According to PET-OMAD-S (machine-learned potential), ordered PbS$_{0.5}$Se$_{0.5}$ (R$\bar{3}$m) has a G$_{VRH}$ of 24.34 GPa, an E$_{Hill}$ of 62.91 GPa, an elastic stiffness constant C$_{11}$ of 81.74 GPa, an elastic stiffness constant C$_{12}$ of 27.68 GPa, an elastic stiffness constant C$_{13}$ of 42.17 GPa and an elastic stiffness constant C$_{33}$ of 66.70 GPa.
At the mBEEF level, Sc2AsSe (P4/mmm) shows a density of states within about 0.2 eV of the Fermi energy of 0.405 states/eV per atom and a mean magnitude of the group velocity on the Fermi surface of 6.135 10⁵ m/s.